Task: estimate the GGA-PBEsol result for the (110) surface of B2 FeCo (Pm-3m) (7.9 Å film).
Answer: work function 4.98 eV

Q: What does GGA-PBEsol give for the point defect In(Zn) in CdZn2O3 (No. 44) (1 in every 10 substituted)?
A: The substitution energy is 0.07 eV.